Computed values

| compound | symmetry | case | theory | remark | result |
|---|---|---|---|---|---|
| monoclinic hafnia | P2$_{1}$/c | As-for-Hf substitution (As$_{\mathrm{Hf}}$), net spin 1 μB at charge 0 and 0 μB at charge -1 | DD-r2SCAN | one charge is never the lowest (negative U); such values missed their lab check | emission FWHM at 0 K for electron capture in charge state 0 0.62 eV |
| silicon | - | Zr interstitial (Zr$_{\mathrm{i}}$), net spin 3 μB at charge +1 and 2 μB at charge 0 | DFT (r2SCAN) | the spin is unsure; such values missed their lab check | emission FWHM at 0 K for electron capture in charge state +1 0.08 eV; luminescence band width at 0 K for capture of a hole by the defect with charge 0 0.09 eV |
| beta-silicon nitride | - | Os-for-Si substitution (Os$_{\mathrm{Si}}$), net spin 1 μB at charge -1 and 0 μB at charge -2, in a metastable form at charge -2 | hybrid DFT (HSE06) | one charge is never the lowest (negative U); a lower electronic state was found; such values missed their lab check | luminescence band width at 0 K for capture of a hole by the defect with charge -2 0.50 eV |
| gallium nitride | - | Ag-for-Ga substitution (Ag$_{\mathrm{Ga}}$), net spin 2 μB at charge 0 and 1 μB at charge -1 | hybrid DFT (HSE06) | such values missed their lab check | emission FWHM at 0 K for electron capture in charge state 0 0.36 eV; luminescence band width at 0 K for capture of a hole by the defect with charge -1 0.34 eV |
| 4H-silicon carbide | - | C–H complex (C$_{\mathrm{Si}}$–H$_{\mathrm{i}}$), on the quasi-cubic site of Si, net spin 1 μB at charge 0 and 0 μB at charge -1 | DFT (r2SCAN) | such values missed their lab check | luminescence band width at 0 K for capture of a hole by the defect with charge -1 0.37 eV |